Crystal; Symmetry; Method; Computed bandgap [eV]
Cd2CuGaS4; I-42m; HSE06; 1.91
Ga24Nb7Sb; P4/mmm; r2SCAN; 0.00
Ag7B24O40Tl; P1; an optimally tuned hybrid with spin-orbit coupling; 4.96
Bi3InO6; R-3; DD-r²SCANH with spin-orbit coupling; 3.73